Computed values

formula & space group & theory & remark & bulk-to-shear modulus ratio & v_l [km/s] & transverse sound velocity [km/s] & v_m [km/s] & Debye temperature θ_D [K] & minimum phonon thermal conductivity [W m⁻¹ K⁻¹] \\
\hline
La2Rh4InSn3 & P-4m2 & DFT (r2SCAN) & metallic, and in good metals electrons carry most of the heat & 4.49 & 4.15 & 1.72 & 1.95 & 207 & 0.54 \\
hexagonal GdRhIn & P-62m, no. 189 & DFT (r2SCAN) & metallic, and in good metals electrons carry most of the heat & 3.28 & 3.89 & 1.81 & 2.04 & 218 & 0.54 \\
Cs2Be2S3 & C2/c & r2SCAN+rVV10 & - & 2.57 & 3.06 & 1.55 & 1.73 & 169 & 0.37 \\
triclinic Na2Co(SeO4)2·2H2O & P-1, no. 2 & r2SCAN+U & - & 1.96 & 4.83 & 2.67 & 2.97 & 400 & 1.2 \\